Computed values

## NbRu<sub>2</sub>Be [Fm-3m], (211) facet
r²SCAN results
E<sub>vac</sub> − E<sub>F</sub>: 4.2 eV

## Na2Hf3Te6 [C2/m], (001) surface
r2SCAN+rVV10 results
E<sub>vac</sub> − E<sub>F</sub>: 1.6 eV